{"compound": "Rh(CH2CHCH2)3 on Rh(111)", "method": "rev-vdW-DF2", "shortest adsorbate-surface Rh-Rh bond length [angstrom]": 2.91, "d_min(H–Rh), adsorbate H to surface Rh [angstrom]": 1.96, "intra-adsorbate Rh–H bond length [angstrom]": 1.82}